{"formula": "InZn3", "sg": "Pmm2", "case": "on the lattice of CdZn3", "xc": "revTPSS", "density of states within about 0.2 eV of the Fermi level [states/eV per atom]": 0.357, "mean Fermi velocity [10⁵ m/s]": 11.55}
{"formula": "tetragonal ordered Sr0.5Ca0.5HfO3", "sg": "No. 123", "xc": "WC", "calculated smallest direct gap [eV]": 3.635}
{"formula": "orthorhombic Ta5Zr2TiSi4", "sg": "No. 35", "case": "under uniaxial strain of -3% in the [010] direction", "xc": "DFT-LDA", "density of states within about 0.4 eV of the Fermi level [states/eV per atom]": 0.572, "uniaxial stress, positive in tension [GPa]": -9.814}
{"formula": "rhombohedral ZnGeTi2O6", "sg": "No. 146", "case": "ε_biax = -2% in the (0001) plane", "xc": "PET-MAD-S 1.6 (machine-learned potential)", "volume [Å³ per atom]": 10.9}
{"formula": "cubic perovskite VCaO3", "case": "pressurized to 9 GPa", "xc": "GGA-PBE", "volume [Å³ per atom]": 10.5}
{"formula": "B2 AlPd", "case": "pressurized to 10 GPa", "xc": "rSCAN", "density of states within about 0.2 eV of the Fermi level [states/eV per atom]": 0.289, "mean Fermi velocity [10⁵ m/s]": 10.60}
{"formula": "orthorhombic B4PAs2Sb", "sg": "No. 25", "xc": "PBE+D4", "mean electron mass [electron masses]": 0.30}
{"formula": "trigonal GaIn5P6", "sg": "No. 156", "case": "under uniaxial strain of +1.5% in the [0001] direction", "xc": "SCAN", "hole mass (harmonic mean over directions) [m_e]": 0.170}
{"formula": "AuAg7", "sg": "Pmm2", "xc": "GFN1-xTB (tight binding)", "volume [Å³ per atom]": 19.0}
{"formula": "hexagonal TiSe", "sg": "No. 194", "xc": "r²SCAN+rVV10", "density of states within about 0.2 eV of the Fermi level [states/eV per atom]": 0.607}
{"formula": "orthorhombic InYSr2Se5", "sg": "No. 36", "xc": "MACE-MPA-0 (machine-learned potential)", "bulk modulus [GPa]": 35}
{"formula": "orthorhombic ordered In0.75Al0.125Ga0.125S", "sg": "No. 38", "case": "ε_biax = +1.2% in the (010) plane", "xc": "HSE06@PBE", "calculated band gap [eV]": 1.30}